Compound & Case & Method & Remark & Fraction of the conduction band edge state on tin [%] & CBM spin splitting (minority − majority) [eV] \\
\hline
AlAs (F-43m) with 6.25% of the Al atoms replaced by Sn (1.4×10²¹ cm⁻³) & periodic dopants in charge state q = 0, undoped lattice parameters from r2SCAN, w/o SOC & LAK on r²SCAN geometries & not checked against measurements; its carriers are neither clearly free nor bound & 8.9 & 0.032 \\